DFT results

compound	system	functional	(0/1-) thermodynamic transition level above the valence band edge [eV]	(0/1-) thermodynamic transition level below the conduction band edge [eV]
kesterite Ag2ZnSnTe4	Li_Zn defect	HSE	0.04	0.84